Computed values

## HfSSe (#156), -3% biaxial strain in the (0001) plane
GW (G0W0@r2SCAN) results
theoretical E_gap: 1.12 eV